DFT results

hydroxyl-terminated wurtzite ZnO(0001) with bridging OH at a surface density of 5.6 nm⁻², Ti atom (in C9H21O3Ti; bonded to 3 O, and to 2 O of the surface) of the adsorbed product of the step O-H* + Ti(OiPr)4 → O-Ti(OiPr)3* + iPrOH, coverage 0.92 per nm² | PBEsol ΔSCF on r2SCAN+rVV10 geometries (remark: its lab check passed, but had no case like this; the slab has an unscreened polarization field; the slab's own field lowers the top's lines by roughly 0.2 eV against the substrate's; its calibration, in a metal, may not carry over; the product may have lower forms; less sure for a transition metal in a compound) | BE(Ti 2p3/2) relative to E_vac of the surface prior to adsorption (single-line experimental calibration): 459.23 eV
pristine Co(0001), Ti atom (in C6H18N3Ti; bonded to 3 N, and to 2 Co of the surface) of the adsorbed product of the step Ti(NMe2)4 → Ti(NMe2)3* + NMe2*, coverage 1.19 per nm² | PBEsol ΔSCF on r2SCAN+rVV10 geometries (remark: its lab check passed, but had no case like this; its calibration, in a metal, may not carry over; the product may have lower forms; less sure for a transition metal in a compound) | binding energy of the Ti 2p3/2 photoemission line (zero at the Fermi level, calibrated using one measured line): 454.74 eV